Computed values

crystal; space group; method; cell volume per atom [Å³/atom]
Mo4Cr3WMn4In4; P-43m; DFT (PBEsol); 14.5
tetragonal Au2Ni5Sn; I4/mmm; DFT (PBEsol); 13.1